Computed values

LaHfNi$_{4}$Al$_{2}$ (space group P$\bar{6}$m2)
functional: r²SCAN
states at Fermi level with spin-orbit coupling: 0.70 per eV per atom
cohesive energy with spin-orbit coupling: 4.95 eV/atom

HfMoSb$_{4}$ (space group Cm)
functional: r²SCAN
states at Fermi level with spin-orbit coupling: 0.08 per eV per atom

PdAuGe2 (space group P-3m1)
functional: r²SCAN
states at Fermi level with spin-orbit coupling: 0.29 per eV per atom

La2CoCuAu (space group Cmcm)
functional: r²SCAN
states at Fermi level with spin-orbit coupling: 0.80 per eV per atom

BiCoS2 (space group R-3m)
functional: r²SCAN
states at Fermi level with spin-orbit coupling: 0.15 per eV per atom

K$_{2}$UPuTe$_{4}$ (space group P2/m)
functional: r²SCAN+rVV10
states at Fermi level with spin-orbit coupling: 0.35 per eV per atom

URu4B4 (space group I4_1/acd)
functional: r²SCAN
states at Fermi level with spin-orbit coupling: 0.14 per eV per atom

Sr$_{3}$Fe$_{2}$OsO$_{9}$ (space group P$\bar{3}$m1)
functional: r²SCAN+U
states at Fermi level with spin-orbit coupling: 0.26 per eV per atom

Bi$_{2}$Ge$_{3}$S$_{6}$ (space group R3m)
functional: r²SCAN+rVV10
states at Fermi level with spin-orbit coupling: 0.21 per eV per atom

FeCo$_{2}$Pt$_{3}$ (space group Cmmm)
functional: r²SCAN
states at Fermi level with spin-orbit coupling: 0.54 per eV per atom
cohesive energy with spin-orbit coupling: 5.09 eV/atom

Mg3Rh4Sn (space group P4/mmm)
functional: r²SCAN
states at Fermi level with spin-orbit coupling: 0.33 per eV per atom

Ti$_{2}$PdPtCu$_{2}$In$_{2}$ (space group P$\bar{4}$m2)
functional: r²SCAN
states at Fermi level with spin-orbit coupling: 0.48 per eV per atom

CuNiTe$_{2}$ (space group P$\bar{4}$m2)
functional: r²SCAN+rVV10
states at Fermi level with spin-orbit coupling: 0.73 per eV per atom

Mo2Rh3Pt3 (space group P-6m2)
functional: r²SCAN
states at Fermi level with spin-orbit coupling: 1.07 per eV per atom

ZrTaNi6 (space group P-6m2)
functional: r²SCAN
states at Fermi level with spin-orbit coupling: 0.42 per eV per atom
cohesive energy with spin-orbit coupling: 5.44 eV/atom

Hf4IrCu (space group P4/mmm)
functional: r²SCAN
states at Fermi level with spin-orbit coupling: 0.44 per eV per atom
cohesive energy with spin-orbit coupling: 6.16 eV/atom